reaction H2O2(g) + e⁻ → HO2⁺(g) + H(g) + 2e⁻, parent molecule: hydrogen peroxide by B2GP-PLYP-D3(BJ)//ωB97X-D3(BJ) (remark: this method's mean absolute error is over its lab check's limit) => thermochemical threshold energy at 0 K 14.77 eV